Simulation summary

r2SCAN gives the (10-12) surface of ErZnAl [P63/mmc] (ending in ZnAl over 2 Er) a WF of 3.61 eV.
r2SCAN+rVV10 gives the (001) surface of monoclinic Sn5Te6 [C2/m] (3 Te termination above 3 Sn) a WF of 5.19 eV.
r2SCAN+rVV10 predicts that the (010) surface of YTe3 [Cmcm] (ending in 2 Te over Y) has a WF of 4.98 eV.
r2SCAN predicts that the (0001) surface of hexagonal CuSiTm [P63/mmc] (CuSi termination above Tm) has a WF of 5.03 eV.
r2SCAN gives the (111) surface of Fe3Al [Fm-3m] (ending in Fe over Fe and Al) a WF of 3.77 eV.
r2SCAN gives the (100) surface of tetragonal IrMgRhV [P4mm] (MgV termination above RhIr) a WF of 3.21 eV.
r2SCAN gives the (221) surface of orthorhombic Au4In2Pd [Cmmm] (Au4In2Pd termination above Au4In2Pd) a WF of 4.68 eV.
r2SCAN+rVV10 predicts that the (11-21) surface of trigonal Mg2Sb2Yb [P-3m1] (Mg termination above Sb) has a WF of 4.20 eV.
r2SCAN predicts that the (110) surface of Ti4C3O [Cmmm] (ending in half a plane of CO over 2 Ti) has a WF of 5.11 eV.
r2SCAN+rVV10 gives the (100) surface of tetragonal LaSSb [P4/nmm] (a half-occupied layer of LaSSb termination above LaSSb) a WF of 3.86 eV.
r2SCAN predicts that the (001) surface of monoclinic CoNi2Sc8 [C2/m] (ScNi termination above Sc) has a WF of 3.11 eV.
r2SCAN predicts that the (100) surface of monoclinic MnNbSe4V [Cm] (a half-occupied layer of Mn termination above Se, Se and V) has a WF of 3.56 eV.
r2SCAN predicts that the (10-10) surface of Zr5AgSn3 [P63/mcm] (ending in Sn over Zr) has a WF of 4.19 eV.
r2SCAN predicts that the (110) surface of cubic Ge13Ru4Y3 [Pm-3n] (Y termination above 2 Ge) has a WF of 3.58 eV.
r2SCAN predicts that the (100) surface of tetragonal Au2Mg3Sn [P4/mmm] (2 Au (out of Au2Sn) termination above 3 Mg) has a WF of 4.48 eV.
r2SCAN gives the (0001) surface of rhombohedral Co3Ta [R-3m] (Ta termination above 3 Co) a WF of 4.97 eV.